First-principles data

Task: estimate the GGA-PBEsol result for CoCu₂ (I4/mmm).
Answer: mean density of states in a window of roughly ±0.4 eV centred on E_F 0.874 states/eV per atom, spin polarization near the Fermi level -60.44 %, polycrystalline shear modulus in the Voigt-Reuss-Hill approximation 66.35 GPa, Young's modulus (Voigt–Reuss–Hill average) 177.8 GPa, elastic stiffness coefficient c11 312.1 GPa and elastic stiffness coefficient c12 98.98 GPa

Task: estimate the r2SCAN meta-GGA result for Li substituting for Ag in AgAu2InSb2 (P-4m2) (1 in 4).
Answer: mean density of states in a window of roughly ±0.4 eV centred on E_F 0.324 states/eV per atom